{"compound": "adsorbate-free MgO(100)", "system": "reaction Mg* + WCl6(g) → [1 W in Mg's place, with 4 Cl adsorbed]* + MgCl2(g) at a top Mg atom (originally bonded to 5 O), in-plane supercell area: 1.41 nm2", "method": "ωB97M-V//r2SCAN+rVV10", "remark": "not checked against measurements", "reaction energy for the conversion step [eV]": -2.57}
{"compound": "adsorbate-free Cr₂O₃(01-12)", "system": "reaction Cr* + NbF5(g) → [1 Nb in Cr's place, with 2 F adsorbed]* + CrF3(g) at a top Cr atom (originally bonded to 5 O), in-plane supercell area: 1.32 nm2", "method": "rev-vdW-DF2//r2SCAN+rVV10", "remark": "not checked against measurements", "reaction energy for the conversion step [eV]": 0.32}
{"compound": "clean m-ZrO₂(-111)", "system": "reaction Zr* + TiCl4(g) → [1 Ti in Zr's place]* + ZrCl4(g) at a top Zr atom (originally bonded to 6 O), in-plane supercell area: 1.33 nm2", "method": "ωB97M-V//r2SCAN+rVV10", "remark": "not checked against measurements", "reaction energy for the conversion step [eV]": 0.74}
{"compound": "bare CaO(100)", "system": "reaction Ca* + AlCl3(g) → [1 Al in Ca's place, with 1 Cl adsorbed]* + CaCl2(g) at a top Ca atom (originally bonded to 5 O), 1.37 nm² cell", "method": "rev-vdW-DF2//r2SCAN+rVV10", "remark": "not checked against measurements", "reaction energy for the conversion step [eV]": -0.85}
{"compound": "clean Sc₂O₃(111) surface of the bixbyite phase", "system": "reaction Sc* + AlCl3(g) → [1 Al in Sc's place]* + ScCl3(g) at a top Sc atom (originally bonded to 5 O), in-plane supercell area: 1.67 nm2", "method": "RPBE//r2SCAN+rVV10", "remark": "not checked against measurements", "reaction energy for the conversion step [eV]": 0.38}
{"compound": "pristine anatase TiO₂(101)", "system": "reaction Ti* + 2 AlCl3(g) → [2 Al in Ti's place, with 2 Cl adsorbed]* + TiCl4(g) at a top Ti atom (originally bonded to 5 O), in-plane supercell area: 1.55 nm2", "method": "ωB97M-V//r2SCAN+rVV10", "remark": "not checked against measurements", "reaction energy for the conversion step [eV]": -3.37}
{"compound": "clean m-HfO₂(-111)", "system": "reaction Hf* + WF6(g) → [1 W in Hf's place, with 2 F adsorbed]* + HfF4(g) at a top Hf atom (originally bonded to 6 O), in-plane supercell area: 1.31 nm2", "method": "rev-vdW-DF2//r2SCAN+rVV10", "remark": "not checked against measurements", "reaction energy for the conversion step [eV]": -1.53}
{"compound": "bare a-Al₂O₃", "system": "reaction Al* + NbCl5(g) → [1 Nb in Al's place, with 2 Cl adsorbed]* + AlCl3(g) at a top Al atom (originally bonded to 3 O), in-plane supercell area: 1.11 nm2", "method": "ωB97M-V//r2SCAN+rVV10", "remark": "not checked against measurements; one patch of a glass that a learned potential made", "reaction energy for the conversion step [eV]": -2.01}
{"compound": "bare r-SnO₂(110) (r = rutile)", "system": "reaction Sn* + HfCl4(g) → [1 Hf in Sn's place]* + SnCl4(g) at a top Sn atom (originally bonded to 5 O), in-plane supercell area: 1.29 nm2", "method": "HSE06-D3(BJ)//r2SCAN+rVV10", "remark": "not checked against measurements; sensitive to the slab's thickness", "reaction energy for the conversion step [eV]": -1.18}
{"compound": "pristine hexagonal La₂O₃(0001)", "system": "reaction La* + B(CH3)3(g) → [1 B in La's place]* + La(CH3)3(g) at a top La atom (originally bonded to 6 O), in-plane supercell area: 1.20 nm2", "method": "HSE06-D3(BJ)//r2SCAN+rVV10", "remark": "not checked against measurements", "reaction energy for the conversion step [eV]": 5.63}
{"compound": "adsorbate-free NiO(100)", "system": "reaction Ni* + NbCl5(g) → [1 Nb in Ni's place, with 3 Cl adsorbed]* + NiCl2(g) at a top Ni atom (originally bonded to 5 O), in-plane supercell area: 1.38 nm2", "method": "HSE06-D3(BJ)//r2SCAN+rVV10", "remark": "not checked against measurements", "reaction energy for the conversion step [eV]": -2.09}
{"compound": "clean Y₂O₃(111) surface of the bixbyite phase", "system": "reaction Y* + Ga(CH3)3(g) → [1 Ga in Y's place]* + Y(CH3)3(g) at a top Y atom (originally bonded to 5 O), in-plane supercell area: 1.94 nm2", "method": "RPBE//r2SCAN+rVV10", "remark": "not checked against measurements", "reaction energy for the conversion step [eV]": 5.33}